DFT results

Task: estimate the r2SCAN+rVV10 result for a C atom (bonded to H, C and N; C-C 1.36 Å, C-N 1.38 Å) of intact adsorbed imidazole on Ru(0001)-p(2×2)-O (θ = 1/4, hcp sites) (surface coverage 0.99 nm⁻²).
Answer: C-H bond distance 1.08 Å and z coordinate relative to the highest non-hydrogen atom of the slab without adsorbate 1.9 Å

Q: What does r2SCAN+rVV10 give for a C atom (in a molecule with no bond to the surface; bonded to 3 H and C; C-C 1.52 Å; one of 2 alike) of intact adsorbed Zr(NEtMe)4 on amorphous SiO2 surface at a coverage of 4.1 OH per nm² (surface coverage 0.69 nm⁻²) (remark: one small patch, and a learned potential made the glass; the surface is metastable, as it has a lower form; at best metastable, as a reacted form is lower)?
A: The C-H bond distance is 1.09 Å and the z coordinate relative to the highest non-hydrogen atom of the slab without adsorbate is 1.9 Å.

Q: What does r2SCAN+rVV10 give for a C atom (in C4H12NSi; bonded to 3 H and Si; one of 2 alike) of reacted SiMe2(NMe2)2 (split into C4H12NSi (on Al and N) and C2H6N (on Al)) on bare AlN(10-10) surface (surface coverage 1.08 nm⁻²) (remark: other products may be lower)?
A: The C-H bond distance is 1.09 Å, the C-Si bond distance is 1.86 Å and the z coordinate relative to the highest non-hydrogen atom of the slab without adsorbate is 2.8 Å.

Task: estimate the r2SCAN+rVV10 result for a C atom (in C6H14NSi; bonded to H, N and 2 C; one of 2 alike) of reacted SiH3(NiPr2) (split into C6H14NSi (on Rh) and 3 × H (on Rh)) on clean Rh(111) (surface coverage 1.01 nm⁻²) (remark: other products may be lower).
Answer: C-H bond distance 1.09 Å, C-N bond distance 1.47 Å, C–C bond length 1.53 Å and z coordinate relative to the highest non-hydrogen atom of the slab without adsorbate 4.4 Å

Task: estimate the r2SCAN+rVV10 result for a C atom (bonded to 3 H, and to Ir of the surface) of intact adsorbed CH3 on clean Ir(111) (surface coverage 0.98 nm⁻²).
Answer: C-H bond distance 1.09 Å, C–Ir bond length to the surface 2.11 Å and z coordinate relative to the highest non-hydrogen atom of the slab without adsorbate 2.2 Å

Q: What does r2SCAN+rVV10 give for a C atom (bonded to 2 H and C, and to Ru of the surface) of intact adsorbed C2H4 on bare RuAl(110) surface (surface coverage 1.00 nm⁻²)?
A: The C-H bond distance is 1.08 Å, the C–C bond length is 1.44 Å, the C–Ru bond length to the surface is 2.15 Å and the z coordinate relative to the highest non-hydrogen atom of the slab without adsorbate is 2.3 Å.

Task: estimate the r2SCAN+rVV10 result for a C atom (in CH2O; bonded to 2 H and O, and to N of the surface) of reacted HCHO (turned into CH4NO (with NH2 from the slab, on Si)) on Si3N4(0001) (β phase, NH2: 6.0 nm⁻², NH: 6.0 nm⁻²) (surface coverage 0.67 nm⁻²) (remark: other products may be lower).
Answer: C-H bond distance 1.10 Å, C-O bond distance 1.42 Å, C–N bond length to the surface 1.43 Å and z coordinate relative to the highest non-hydrogen atom of the slab without adsorbate 1.2 Å

Q: What does r2SCAN+rVV10 give for a C atom (in C9H17HfN2; bonded to 3 H and N; one of 4 alike) of the adsorbed product of the step O-H* + HfCp(NMe2)3 → O-Hf(C5H5)(NMe2)2* + HNMe2 on hydroxylated m-HfO2(-111) with terminal and bridging OH coverages of 2.3 and 2.3 nm⁻² (surface coverage 0.76 nm⁻²) (remark: the product may have lower forms)?
A: The C-H bond distance is 1.09 Å, the C-N bond distance is 1.48 Å and the z coordinate relative to the highest non-hydrogen atom of the slab without adsorbate is 1.2 Å.

Q: What does r2SCAN+rVV10 give for a C atom (bonded to H and 2 C; C-C 1.40 to 1.41 Å; one of 2 alike) of intact adsorbed ZrCp(NMe2)3 on bare, unpassivated (0001) surface of the α polymorph of Al2O3 (surface coverage 0.73 nm⁻²) (remark: partly dissociated, with a bond stretched by over 18%; at best metastable, as a reacted form is lower)?
A: The C-H bond distance is 1.08 Å and the z coordinate relative to the highest non-hydrogen atom of the slab without adsorbate is 2.7 Å.

Q: What does r2SCAN+rVV10 give for a C atom (bonded to H, 2 C and Co; one of 5 alike) of intact adsorbed CoCp2 on clean Mo(110) (surface coverage 0.89 nm⁻²) (remark: partly dissociated, with a bond stretched by over 18%)?
A: The C-H bond distance is 1.08 Å, the smallest bonded C–C distance is 1.42 Å, the maximum bond distance r_max(C–C) is 1.47 Å, the C-Co bond distance is 2.14 Å and the z coordinate relative to the highest non-hydrogen atom of the slab without adsorbate is 2.8 Å.

Q: What does r2SCAN+rVV10 give for a C atom (bonded to 3 H and C; one of 2 alike) of intact adsorbed AlMe2(OiPr) on clean Si(100)-p(2×2) surface with asymmetric dimers (surface coverage 0.85 nm⁻²) (remark: at best metastable, as a reacted form is lower)?
A: The C-H bond distance is 1.09 Å, the C–C bond length is 1.51 Å and the z coordinate relative to the highest non-hydrogen atom of the slab without adsorbate is 2.0 Å.

Q: What does r2SCAN+rVV10 give for a C atom (in C2H5O; bonded to 3 H and C) of reacted Si(OEt)4 (split into C6H15O3Si (on W) and C2H5O (on W)) on bare W(110) (coverage 0.88 per nm²) (remark: other products may be lower)?
A: The C-H bond distance is 1.09 Å, the C–C bond length is 1.51 Å and the z coordinate relative to the highest non-hydrogen atom of the slab without adsorbate is 3.8 Å.